When Gd2O2Te (I4/mmm) is calculated with r2SCAN, the net magnetic moment is 2.80 μB per atom.